Computed values

Compound  Symmetry  System  Theory  Remark  Result
Ti5WRu4  #123  neutral Ti_W, calculated in a cell of 40 atoms  DFT-HSE06  -  density of states within about 0.4 eV of the Fermi level 0.350 states/eV per atom
ScVF6  Fm-3m  neutral Sc interstitial, 32-atom cell  DFT-PBEsol  -  density of states within about 0.4 eV of the Fermi level 0.508 states/eV per atom; spin polarisation near the Fermi level 98.73 %; net spin moment of the cell 11 μB; largest spin moment on one atom 2.020 μB
B19 WIr  #51  -  DFT (LDA)  -  density of states within about 0.4 eV of the Fermi level 0.636 states/eV per atom
ordered Zr1.5Ti1.5Au  #25  neutral V_Au (site 2 of 2), calculated in a cell of 32 atoms  DFT-r2SCAN  -  density of states within about 0.4 eV of the Fermi level 1.060 states/eV per atom
Au5Ag2  C2/c  -  BLYP  -  density of states within about 0.4 eV of the Fermi level 0.259 states/eV per atom
ZrTi3NbN5  R3m  neutral Ti vacancy (site 3 of 3), 40-atom cell  DFT-r2SCAN  doubtful: the cells may differ in a second way, such as a distortion that only some of them made, so their differences needn't come from the stated change  density of states within about 0.4 eV of the Fermi level 0.362 states/eV per atom
W3VS4Se4  #156  neutral Vac_Se (site 3 of 4), calculated in a cell of 36 atoms  DFT (LDA)  -  density of states within about 0.4 eV of the Fermi level 0.242 states/eV per atom; spin polarisation near the Fermi level -4.17 %; net spin moment of the cell 1.557 μB; largest spin moment on one atom 0.459 μB
AlB2  P6/mmm  Au substituting for Al, 1 in 24  GAM  -  density of states within about 0.4 eV of the Fermi level 0.132 states/eV per atom
CsPd2F5  #15  neutral H_i, calculated in a cell of 32 atoms  DFT-PBEsol  -  density of states within about 0.4 eV of the Fermi level 0.358 states/eV per atom
Ba2UCoO6  #225  Ag_Co, sublattice concentration 1/4  DFT-r2SCAN  doubtful  density of states within about 0.4 eV of the Fermi level 0.291 states/eV per atom; spin polarisation near the Fermi level -57.15 %
YZn2Ga2  #129  -  GAM  -  density of states within about 0.4 eV of the Fermi level 0.242 states/eV per atom
Pd13Au3  #38  -  HISS  -  density of states within about 0.4 eV of the Fermi level 1.021 states/eV per atom
Sc6Te2Se  #12  -  rev-vdW-DF2  -  density of states within about 0.4 eV of the Fermi level 0.913 states/eV per atom
Mg3Y3AuAgCu  #143  neutral Cu_Mg, calculated in a cell of 27 atoms  DFT-HSE06  -  density of states within about 0.4 eV of the Fermi level 0.654 states/eV per atom
TiMoB4  #191  O_B, sublattice concentration 1/16  r²SCAN+rVV10  -  density of states within about 0.4 eV of the Fermi level 0.295 states/eV per atom
PtAg3  Pm-3m  Zn substituting for Pt, 1 in 8  vdW-DF2  -  density of states within about 0.4 eV of the Fermi level 0.265 states/eV per atom